{"formula": "KCuAu4", "sg": "Cmmm", "case": "(110) surface plane", "xc": "r²SCAN", "work function [eV]": 3.01}
{"formula": "Ti3TaOs5Ge", "sg": "P21/m", "case": "(12-2) surface", "xc": "r²SCAN", "work function [eV]": 4.73}
{"formula": "Fe8Ga", "sg": "I4/mmm", "case": "(001) surface", "xc": "r²SCAN", "work function [eV]": 3.90}
{"formula": "Nb3Ir2B4", "sg": "Immm", "case": "(170) surface plane", "xc": "r²SCAN", "work function [eV]": 4.61}
{"formula": "Co2FeSi", "sg": "Fm-3m", "case": "(211) surface plane", "xc": "r²SCAN", "work function [eV]": 4.31}
{"formula": "Ni2AlSi", "sg": "P63/mmc", "case": "(10-16) surface plane, without spin polarization", "xc": "r²SCAN", "work function [eV]": 4.55}
{"formula": "Cu3Sb", "sg": "P63/mmc", "case": "(21-30) surface plane", "xc": "r²SCAN+rVV10", "work function [eV]": 4.66}
{"formula": "Pt2CuSi", "sg": "Pnma", "case": "(201) surface plane", "xc": "r²SCAN", "work function [eV]": 5.22}